Simulation summary

Task: estimate the r2SCAN+rVV10 result for the reaction Mo(CO)6 → Mo(CO)5* + CO at a full inhibitor layer of methanesulfonic acid (bound by MeSO3H + NH2* → CH3SO3* + NH3; 3.4 per nm²), less one molecule per cell, on amorphous Si<sub>3</sub>N<sub>4</sub> with 4.3 NH<sub>2</sub> and 4.3 NH per 100 Å² of surface (1.16 nm² supercell) (remark: one patch of a glass that a learned potential made; the slab has a lower form).
Answer: partial charge of the reacting N atom at the transition state from Bader analysis -1.61 e, partial charge of the reacting Mo atom at the transition state from Bader analysis 1.42 e and partial charge of the reacting C atom at the transition state from Bader analysis 1.12 e